Computed values

When BaSiF (R-3m, no. 166) is calculated with r²SCAN, the field gradient Vzz (Ba) is -0.65 ×10²¹ V/m², the field gradient's asymmetry (Ba) is 0.00, the quadrupole coupling size (Ba) is 3.73 MHz, the highest NQR line (Ba) is 1.86 MHz, the field gradient Vzz (Si) is -3.87 ×10²¹ V/m² and the field gradient's asymmetry (Si) is 0.00.
When Ca2PdIn (R3m, no. 160) is calculated with r2SCAN+rVV10, the reflectance (450 nm) is 40 %, the reflectance (550 nm) is 45 %, the reflectance (633 nm) is 54 % and the reflectance (650 nm) is 56 %.
When MgFeSn4 (I4/mcm, no. 140) is calculated with r²SCAN, the mean spins with what they induce (Fe) is 1.71 μB.
When Ti3PtC (Cmcm, no. 63) is calculated with r²SCAN, the volume is 14.1 Å³ per atom.
We ran r²SCAN on Ba2AgAu4Ge3 (P-4m2, no. 115) and found that its permittivity at 633 nm (ε1) is 0.58 and its permittivity at 633 nm (ε2) is 21.
We ran r2SCAN+rVV10 on Li2PbCeCl8 (P-1) and found that its nearest neighbours (Li–Cl) is 2.32 Å, its nearest neighbours (Ce–Cl) is 2.59 Å and its nearest neighbours (Pb–Cl) is 2.82 Å.
We ran r²SCAN on TbMnB4 (Pbam, no. 55) and found that its mean Bader charge (Tb) is 1.64 e, its mean Bader charge (Mn) is 0.72 e and its mean Bader charge (B) is -0.59 e.
When TaAuZn2 (P4/mmm, no. 123) is calculated with r²SCAN, the quadrupole coupling size (Zn) is 5.64 MHz and the highest NQR line (Zn) is 1.69 MHz.
When Na2AgUSe4 (P2/m, no. 10) is calculated with r2SCAN+rVV10, the nearest neighbours (U–Se) is 2.70 Å, the nearest neighbours (Ag–Se) is 2.74 Å and the nearest neighbours (Na–Se) is 2.93 Å.
When CsRbNaI3 (P21/m, no. 11) is calculated with r2SCAN+rVV10, the mean Bader basin volume (Cs) is 41.2 Å³, the mean Bader basin volume (Rb) is 30.2 Å³, the mean Bader basin volume (Na) is 10.9 Å³ and the mean Bader basin volume (I) is 60.8 Å³.
When PbTh(AsO4)2 (C2/m, no. 12) is calculated with r2SCAN shifted to the HSE06 gap+SOC, the refractive index at long wavelengths is 1.85, the electronic permittivity is 3.42, the refractive index at 589 nm is 1.89, the birefringence at long wavelengths is 0.086, the birefringence at 589 nm is 0.092 and the Abbe number is 34.
We ran r²SCAN on RuRh5Ga6 (Immm, no. 71) and found that its mean Bader charge (Ru) is -0.61 e, its mean Bader charge (Rh) is -0.67 e and its mean Bader charge (Ga) is 0.66 e.